DFT results

- the reaction BH2N(C(CH3)(NCH(CH3)2))(CH(CH3)2)* → BHN(C(CH3)(NCH(CH3)2))(CH(CH3)2)* + H* on Cu(111): harmonic transition-state theory on rev-vdW-DF2 (remark: this method missed its lab check on barriers) log10 k_f(200 °C) in s⁻¹ 7.3, log10 k_f(300 °C) in s⁻¹ 8.3, log10 k_f(400 °C) in s⁻¹ 9.1, log10 k_b (s⁻¹ per site, unit coverages) at 300 °C 10.6, common logarithm of the reaction probability per molecule striking the surface from the gas at 300 °C -2.6
- gaseous Ta(OMe)4, name: tetramethoxotantalum: binary-encounter-Bethe (BEB) theory on Hartree-Fock orbitals with an ωB97M-V threshold (remark: not checked against measurements; Hartree-Fock's electronic state may differ from DFT's) peak value of the total electron ionisation cross-section Q_ion 21.3 Å², electron energy at the ionization cross section maximum 84 eV
- CHNH₂* dissociation to CHNH* + H* at the (0001) surface of cobalt: rev-vdW-DF2 TS N···H distance (bond cleavage) 1.36 Å, modulus of the imaginary harmonic frequency of the transition structure on a rigid slab 1177 cm⁻¹, net Bader charge of the adsorbate at the transition state -0.46 e, zero-point vibrational energy correction to the forward reaction barrier -0.14 eV
- reaction Ru(EtCp)* → Ru(cyclo[C(CHCH3)CHCHCHCH])* + H* on Ru(10-11): optB88-vdW//rev-vdW-DF2 (remark: this method puts whole depositions too far uphill) ΔE_rxn (species adsorbed separately) -0.29 eV
- gas-phase reaction BiH2(vinyl) → BiH3 + C2H2: transition-state theory on r2SCAN-D4//ωB97M-V (remark: not checked against measurements; a lower saddle may have been missed) log10 of the high-pressure-limit rate constant in s⁻¹ at 200 °C -15.3, log10 of the high-pressure-limit rate constant in s⁻¹ at 300 °C -10.1, log10 of the high-pressure-limit rate constant in s⁻¹ at 400 °C -6.5
- In-Ga-Zn oxide (amorphous, 2:1:3 metal atomic ratio), O atom (bonded to 1 In and 3 Zn at 1.99 to 2.05 Å), defect-free, quenched sample 2: r2SCAN meta-GGA (remark: such values missed their lab check; a learned potential made the glass) nuclear quadrupole coupling constant C_Q of ¹⁷O -1.87 MHz, η_Q 0.23
- gas-phase dissociation Sn(OH)(dmamp) → Sn(OH) + dmamp, dmamp: 1-dimethylamino-2-methyl-2-propoxo: B2GP-PLYP-D3(BJ)//ωB97X-D3(BJ) (remark: not checked against measurements) ΔE_diss(0 K) 4.42 eV
- gaseous HfMe(OMe)⁻, doublet, anion of: methoxo(methyl)hafnium: ωB97X-D3(BJ) Hf–C interatomic distance (central atom to ligand) 2.264 Å, Hf-O internuclear distance 1.964 Å, θ(C–Hf–O) 142 deg
- Ca-doped tetragonal (P42/nmc) HfO₂ with Ca on 3.12% of cation sites and compensating vacancies on 1.56% of O sites, stress-free, one quasi-random Hf31CaO63 cell: HSE06 hybrid DFT (remark: not checked against measurements; the tetragonal cell is distorted, and is tetragonal only on average) calculated band gap E_g (counting any defect levels) 5.85 eV
- bare (110) face of molybdenum, reaction [C2H5O]* + Ru(tmm)(CO)3 → [C2H5O]Ru(tmm)(CO)2* + CO (Ru(tmm)(CO)3 = tricarbonyl(trimethylenemethane)ruthenium) at a full inhibitor layer of ethanol (bound by EtOH → C2H5O* + ½ H2; 5.9 per nm²), 1.54 nm² cell, gas at 10 Pa: transition-state theory on optB88-vdW//r2SCAN+rVV10 (remark: not checked against measurements; from a constrained structure, not a true saddle; with estimated vibrations) log10 of the rate constant from the adsorbed state in s⁻¹ at 250 °C -20.1
- CHCHCHC* dissociation to CCHCHC* + H* at the (211) surface of iridium: r2SCAN+rVV10//rev-vdW-DF2 (remark: the same calculation in rev-vdW-DF2 missed its lab check; the barrier may be far too high, as the path may not begin at the reactant's lowest pose) E_TS − E_IS, with the adsorbed reactant as initial state 0.64 eV
- amorphous Si3N4 with 4.3 NH2 and 4.3 NH per nm², etch step (*N)3SiF + H2O(g) → (*N)2SiF(OH) + *NH (H2O breaking the Si-N back bond), at a site where one Si atom starts bonded to F at 1.59, N at 1.73, N at 1.76, N at 1.78 Å, 1.16 nm² cell: ωB97M-V//r2SCAN+rVV10 (remark: not checked against measurements; its edge-sharing tetrahedra may be unusually reactive; one patch of a glass that a learned potential made; one site of one small amorphous model; the surface is metastable, as it has a lower form) product energy with respect to the separated reactants -1.61 eV
- van der Waals stack of 5 MoS₂ sheets in the order AbA, CaC, AcA, CaC, AbA, sites lettered from the bottom, anions in capitals: HSE06 on r2SCAN+rVV10 geometries (remark: not checked against measurements) electrostatic potential offset of layer 2 relative to layer 1 (averaged over each layer's atoms, layers labelled from the bottom) 56.5 mV, electrostatic potential offset of layer 3 relative to layer 2 (averaged over each layer's atoms, layers labelled from the bottom) -0.1 mV, electrostatic potential offset of layer 4 relative to layer 3 (averaged over each layer's atoms, layers labelled from the bottom) 0.1 mV, electrostatic potential offset of layer 5 relative to layer 4 (averaged over each layer's atoms, layers labelled from the bottom) -56.5 mV
- an extra Rb atom in organosilicate glass (SiCOH) with two methyl groups to three Si, Fermi level at mid-gap: DD-PBE0 on r2SCAN geometries (remark: not checked against measurements; the glass is a bond-switching model) charge state with the lowest formation energy 1 e
- an isolated pair of neutral Ti and W atoms, lowest electronic state found, relative to the separate atoms: scalar-relativistic Hartree-Fock (remark: not checked against measurements) interatomic potential energy U(r) at r = 0.7 Å 649.8 eV, interatomic potential energy U(r) at r = 0.8 Å 376.0 eV, interatomic potential energy U(r) at r = 0.9 Å 222.0 eV
- the gas-phase dissociative electron attachment e⁻ + WCl3(OH) → WCl3⁻ + OH: r2SCAN-D4//ωB97X-D3(BJ) (remark: not checked against measurements) thermochemical threshold E_th(0 K) 2.50 eV
- α-quartz SiO2 (space group P3221), F on O's site next to Hf on Si's site, charge +1, atom: F with 1 Si at 1.59 Å, part of the defect: r2SCAN meta-GGA F Bader charge q (ground state) -0.84 e
- gaseous VO2Br, name: bromodioxovanadium: ωB97X-D3(BJ) mode 1 harmonic frequency (6 modes sorted low to high) 98 cm⁻¹, mode 2 harmonic frequency (6 modes sorted low to high) 165 cm⁻¹, mode 3 harmonic frequency (6 modes sorted low to high) 286 cm⁻¹, mode 4 harmonic frequency (6 modes sorted low to high) 465 cm⁻¹, mode 5 harmonic frequency (6 modes sorted low to high) 1122 cm⁻¹, mode 6 harmonic frequency (6 modes sorted low to high) 1141 cm⁻¹
- Co cluster with 4 atoms on Ti(0001), lowest form found, unreacted with the surface: r2SCAN+rVV10 (remark: this method missed its lab check; the slab's magnetism may be an artefact; its magnetic state differs between methods; the reference is hcp Co, though this method puts fcc lower) energy per metal atom referenced to the bulk phase of the metal 0.42 eV
- In3AlAs4 (space group P-43m), Na on Al's site, an ordered alloy: HSE06 hybrid DFT (remark: spin-orbit coupling matters here, and is left out; may be too deep; not converged with the cell's size; a charge may not be stable) (0/-) defect level above the top of the valence band 0.36 eV, (0/-) defect level below the bottom of the conduction band 0.68 eV, (-/2-) defect level above the top of the valence band 0.51 eV, (-/2-) defect level below the bottom of the conduction band 0.53 eV
- tetragonal (P42/nmc) Hf0.5Zr0.5O2 with Y on 6.25% of the cation sites and compensating vacancies on 1.56% of the O sites, clamped to the polar phase's (001) plane at +2% biaxial strain, in its own lowest orientation, one quasi-random Hf15Zr15Y2O63 cell: r2SCAN meta-GGA (remark: not checked against measurements; the tetragonal cell is distorted, and is tetragonal only on average) short lattice constant of the pseudocubic cell 5.168 Å, intermediate edge length of the pseudocubic cell 5.170 Å, longest edge of the pseudocubic cell 5.384 Å
- m-ZrO₂, Al-on-Zr substitution (Al_Zr), charge 0, spin 1/2, about C1 symmetry: HSE06 hybrid DFT (remark: a lower, rearranged state exists) spin population summed over all Al atoms -0.01 electrons, spin population summed over all O atoms 1.03 electrons, spin population summed over all Zr atoms -0.03 electrons
- bare (110) face of NiAl, F atom (bonded to 2 Al of the surface) of reacted CF2 (split into CF (on Al and Ni) and F (on Al)), coverage 1.08 per nm²: r2SCAN+rVV10 (remark: other products may be lower) length of the shortest bond from fluorine to surface aluminum 1.89 Å, largest F(adsorbate)–Al(surface) bond distance 1.90 Å, height z (z = 0 at the top heavy atom of the adsorbate-free surface) 1.4 Å
- gas-phase dissociative ionization e⁻ + i-C3F7I → CF3CICF3⁺ + F + 2 e⁻, parent molecule: heptafluoro-2-iodopropane: PBE0-D3(BJ)//ωB97X-D3(BJ) thermochemical threshold E_th(0 K) 13.56 eV
- He + Cd system (two neutral atoms in free space), lowest electronic state found: scalar-relativistic r2SCAN HOMO energy at 0.3 Å -3.93 eV, HOMO energy at 0.35 Å -3.85 eV, HOMO energy at 0.4 Å -3.87 eV, HOMO energy at 0.45 Å -3.88 eV, HOMO energy at 0.5 Å -3.87 eV, HOMO energy at 0.6 Å -3.84 eV
- surface decomposition of SiI₃CH₃* to SiI₂CH₃* + I* on the Si termination of TaSi₂(101̄2): harmonic transition-state theory on RPBE//rev-vdW-DF2 (remark: the surface itself rearranges) log10 k_b (s⁻¹ per site, unit coverages) at 300 °C 1.4
- the gas-phase dissociation TiPhCl3 → TiCl3 + Ph: B2GP-PLYP-D3(BJ)//ωB97X-D3(BJ) (remark: not checked against measurements) ΔE_diss(0 K) 2.93 eV
- rutile-type TiO₂ with 2 substitutional Bi on the Ti sublattice and 1 vacancy on the O sublattice per 16-formula-unit cell, lowest arrangement found, stress-free, space group Cm, the ideal rutile cell's axes a ≤ b, single domain at 0 K and fixed strain: r2SCAN+rVV10 with PBEsol's Born charges and ε∞ (remark: this method missed its lab check; the rutile cell can't hold a distortion that may lower it; the cell is polar, so this may be a frozen ferroelectric's response; undoped rutile TiO2 comes out much too soft) lowest principal static dielectric constant 73.5, intermediate principal component of the diagonalized static dielectric tensor 202, ε_static (largest eigenvalue) 308
- interstitial H at the tetragonal MoSi₂(110)/Si-terminated 3C-SiC(111) coincidence interface, most stable interstitial site, one solute atom per 0.71 nm², matched at 4:9 surface cells, rotated by 0.1°, SiC strained by -2% and -2.3%: r2SCAN meta-GGA (remark: not checked against measurements; an idealized interface, with no sites tried inside the SiC) segregation energy relative to an interstitial site in bulk MoSi₂ (negative = favourable) -1.29 eV
- H-passivated Si(110) surface with one H bonded to each top-layer Si, band of the antisymmetric Mo-O stretch of O bonded to Mo (one mode per cell) at the reacting site after the step Si-H* + MoO2Cl2 → Si-MoO2Cl* + HCl, 1.3 nm² cell: rev-vdW-DF2 (remark: the product may have lower forms) harmonic frequency 948 cm⁻¹
- Ge–O bond cleavage in Ge(OH)₃-OGe(OH)₃ (a cluster model of GeO₂) by OH⁻ in aqueous solution, 3 further explicit waters, etchant at 1 mol/L, associative path: B3LYP-D4/C-PCM (remark: this method missed its lab check) increase in Gibbs energy at 25 °C across the pair of points setting the barrier in ωB97M-V 34.2 kJ/mol
- CoSi₂ (space group Fm3̄m), Co lattice sites left vacant at random, 5.8 per 100 lattice sites, or 17% of the Co sites: DFT (PBEsol) typical spacing from one cobalt atom to the closest other cobalt atom 3.66 Å, typical d_NN(Co→Si) 2.27 Å, typical spacing from one silicon atom to the closest other silicon atom 2.57 Å